First-principles data

## free-standing α-Al2O3(0001) slab (corundum, R-3c) with 7 cation layers, indexed on a 4.8 × 4.8 × 13.0 Å cell, 2×2 cell, bare, 2 Mg for Al and 1 O vacancy per 78 Å² cell, dopants in the second cation layer
r2SCAN+rVV10 results
remark: not checked against measurements
solution energy (taking up rock-salt MgO and giving off corundum): 1.539 eV per Mg
change in vacuum-level offset upon doping (face nearer the dopants minus far face): -0.11 eV